First-principles data

NbC, (110) film, about 13 Å thick by DFT (PBEsol) -> density of states within about 0.2 eV of the Fermi level 0.444 states/eV per atom